Compound; Space group; Theory; Remark; ΔE_mix vs. P-62m UPdIn and P-62m UPtIn [meV/atom]
U-Pd-Pt-In compound U₃PdPt₂In₃; P-6; hybrid DFT (HSE06); doubtful: it includes the strain energy of another functional's geometry; 7.429